DFT results

β-Ga2O3:Mo (C2/m) with [Mo] = 3.2×10²¹ cm⁻³ (8.33% of the Ga sites), periodic array of neutral dopants, site beside 6 O, at the undoped r2SCAN lattice, no spin-orbit coupling; LAK on r²SCAN geometries (remark: not checked against measurements); Mo share of the CB edge 2.3 %; CBM spin splitting (minority − majority) 0.042 eV
hexagonal ZnO (P63mc) with Mo substituting for 2.78% of the Zn atoms (1.2×10²¹ cm⁻³), periodic array of neutral dopants, at the undoped r2SCAN lattice, site symmetry 3m, no spin-orbit coupling; TASK on r²SCAN geometries (remark: not checked against measurements; dopant states pin the Fermi level, so the carrier count is an estimate); Mo share of the CB edge 1.7 %; CBM spin splitting (minority − majority) 0.071 eV
ZnO (P63mc) with Mo on 6.25% of the Zn sites (2.6×10²¹ cm⁻³), periodic array of neutral dopants, at the undoped r2SCAN lattice, no spin-orbit coupling; LAK on r²SCAN geometries (remark: not checked against measurements); Mo share of the CB edge 3.2 %; CBM spin splitting (minority − majority) 0.094 eV
β-Ga2O3 (C2/m) with Mo on 4.17% of the Ga sites (1.6×10²¹ cm⁻³), periodic array of neutral dopants, site beside 6 O, at the undoped r2SCAN lattice, no spin-orbit coupling; TASK on r²SCAN geometries (remark: not checked against measurements); Mo share of the CB edge 0.8 %; CBM spin splitting (minority − majority) 0.046 eV
SnO2 (P42/mnm) at a substitutional Mo doping level of 5.7×10²⁰/cm³ (2.08% of Sn positions), periodic array of neutral dopants, at the undoped r2SCAN lattice, no spin-orbit coupling; r2SCAN (remark: not checked against measurements; dopant states pin the Fermi level, so the carrier count is an estimate); Mo share of the CB edge 0.5 %; CBM spin splitting (minority − majority) 0.005 eV